| Compound | System | Theory | Ionization potential [eV] |
|---|---|---|---|
| ferroelectric lithium tantalate(11-20) slab | thickness t = 5.1 Å | DFT-PBEsol | 6.35 |